DFT results

RPBE ΔSCF on r²SCAN+rVV10 geometries predicts that a surface Al atom (bonded to 8 Al, and to O of the adsorbate; 0.3 Å above the adsorbate-free surface's top heavy atom; one of 2 alike) beside intact adsorbed acetic acid on clean Al(111) surface (coverage 0.91 per nm²) (remark: its lab check passed, but had no case like this) has a core-level Al 2p3/2 binding energy (from the Fermi level, calibrated to one measured line) of 72.92 eV and a core-level Al 2p3/2 binding-energy shift (relative to the substrate's own line) of 0.27 eV.
r²SCAN ΔSCF on r²SCAN+rVV10 geometries gives an Al atom (in C4H10AlO; bonded to O and C, and to 2 Ru of the surface) of reacted AlMe2(OiPr) (split into C4H10AlO (on Ru) and CH4 (with H from the slab, with no bond to the surface)) on Ru(0001), with a full layer of H in fcc hollows (coverage 0.99 per nm²) (remark: its lab check passed, but had no case like this; its calibration, in a metal, may not carry over; other products may be lower) a core-level Al 2p3/2 binding energy (from the Fermi level, calibrated to one measured line) of 72.51 eV.
PBEsol ΔSCF on r²SCAN+rVV10 geometries gives an Al atom (in C4H10AlO4; bonded to 2 O, and to 2 O of the surface) of the adsorbed product of the step O-AlMe(OiPr)* + O3 → O-Al(OiPr)(OOOMe)* (earlier: AlMe2(OiPr) monomer binds at O-H and loses Me as CH4) on (101)-oriented α-cristobalite SiO<sub>2</sub> with a single-silanol surface concentration of 4.9 × 10¹⁴ cm⁻² (coverage 0.61 per nm²) (remark: its lab check passed, but had no case like this; its calibration, in a metal, may not carry over; the product may have lower forms) a core-level Al 2p3/2 binding energy (from the vacuum level of the adsorbate-free surface, calibrated to one measured line) of 80.08 eV.
PBEsol ΔSCF on r²SCAN+rVV10 geometries gives a surface Al atom (bonded to 6 Ni and 2 Al, and to O of the adsorbate; 0.2 Å above the adsorbate-free surface's top heavy atom; one of 2 alike) beside intact adsorbed MoO2Cl2 on bare NiAl(110) surface (coverage 1.08 per nm²) (remark: its lab check passed, but had no case like this; its calibration, in a metal, may not carry over) a core-level Al 2p3/2 binding energy (from the Fermi level, calibrated to one measured line) of 72.85 eV.
PBEsol ΔSCF on r²SCAN+rVV10 geometries gives a surface Al atom (bonded to 3 O and F; 1.7 Å below the adsorbate-free surface's top heavy atom) beside reacted InMe3 (split into C2H6In (on F) and CH3 (on Al)) on a-Al<sub>2</sub>O<sub>3</sub> with F coverage of 7.2 nm⁻² (coverage 0.90 per nm²) (remark: its lab check passed, but had no case like this; one small patch, and a learned potential made the glass; the surface is metastable, as it has a lower form; its calibration, in a metal, may not carry over; other products may be lower) a core-level Al 2p3/2 binding energy (from the vacuum level of the adsorbate-free surface, calibrated to one measured line) of 80.32 eV.
HSE06 ΔSCF on r²SCAN+rVV10 geometries predicts that an Al atom (bonded to 2 C and Cl, and to O of the surface) of intact adsorbed AlMe2Cl on bare MgO(100) surface (coverage 0.71 per nm²) (remark: its lab check passed, but had no case like this; its calibration, in a metal, may not carry over) has a core-level Al 2p3/2 binding energy (from the vacuum level of the adsorbate-free surface, calibrated to one measured line) of 77.50 eV.
r²SCAN ΔSCF on r²SCAN+rVV10 geometries gives a surface Al atom (bonded to 6 Ru and 2 Al, and to 2 F of the adsorbate; 0.2 Å above the adsorbate-free surface's top heavy atom) beside reacted SF6 (split into F3S (on Ru), 2 × F (on Al and Ru) and F (on Al)) on bare RuAl(110) (coverage 1.00 per nm²) (remark: its lab check passed, but had no case like this; its calibration, in a metal, may not carry over; other products may be lower) a core-level Al 2p3/2 binding energy (from the Fermi level, calibrated to one measured line) of 73.04 eV.
HSE06 ΔSCF on r²SCAN+rVV10 geometries predicts that a surface Al atom (bonded to 3 N, and to F of the adsorbate; 0.1 Å above the adsorbate-free surface's top heavy atom; Al-N 1.84 to 1.91 Å, Al-adsorbate F 1.71 Å; one of 2 alike) beside reacted WF6 (split into F4W (on Al and N) and 2 × F (on Al)) on bare AlN(10-10) surface (coverage 1.08 per nm²) (remark: its lab check passed, but had no case like this; its calibration, in a metal, may not carry over; other products may be lower) has a core-level Al 2p3/2 binding energy (from the vacuum level of the adsorbate-free surface, calibrated to one measured line) of 78.41 eV.